r²SCAN+rVV10//rev-vdW-DF2 run on reaction Ir(hfac)(CO)2* + H* → Ir(CO)2* + Hhfac* on Ir(211), Hhfac: hexafluoroacetylacetone (enol), hfac: hexafluoroacetylacetonate (remark: the same calculation in rev-vdW-DF2 missed its lab check; the path may rise further; only an estimate, as no saddle converged) finished: activation energy E_a (reference: reactants adsorbed separately) = 1.40 eV
rev-vdW-DF2 run on MoCl₅* + Si* → MoCl₄* + SiCl* on Mo(321) (5.4 Si/nm² precoverage), supercell area of 1.11 nm² (remark: this method missed its lab check on clean surfaces' barriers; an adsorbed state may be short-lived; it may split as it lands; a lower minimum lies just before the saddle; the top lies below the separated reactants or products) finished: activation energy E_a (reference: reactants adsorbed separately) = -0.05 eV
rev-vdW-DF2 run on NH₃* + Br* → NH₂* + HBr* on Si/Ti-terminated C54-type TiSi₂(131) (a < b < c setting) (remark: this method missed its lab check) finished: activation energy E_a (reference: reactants adsorbed separately) = 2.17 eV
RPBE//rev-vdW-DF2 run on (CH₃)₃CNH₂* + O* → CH₃C(CH₂)(CH₃)NH₂* + OH* on Ru(0001) (9.8 O/nm² precoverage), supercell area of 1.02 nm² finished: activation energy E_a (reference: reactants adsorbed separately) = 2.13 eV, change in transition-state energy from the clean surface, with both energies relative to the gas = 1.26 eV
optB88-vdW//rev-vdW-DF2 run on RhF₆* + Zn* → RhF₅* + ZnF* on Rh(111) (15.9 Zn/nm² precoverage), supercell area of 1.01 nm² (remark: the same calculation in rev-vdW-DF2 missed its lab check on clean surfaces' barriers; it may split as it lands; the barrier may be too low, as DFT didn't follow the whole path; a lower minimum lies just before the saddle; DFT didn't follow the whole path; the top lies below the separated reactants or products) finished: activation energy E_a (reference: reactants adsorbed separately) = -0.24 eV
RPBE//rev-vdW-DF2 run on reaction ZrCp2Cl2* + AlI3* → ZrCp2Cl* + AlClI3* on Al-terminated D023-ZrAl3(110) (remark: a lower minimum lies just before the saddle; only an estimate, as no saddle converged; further bonds break past the saddle) finished: activation energy E_a (reference: reactants adsorbed separately) = 0.71 eV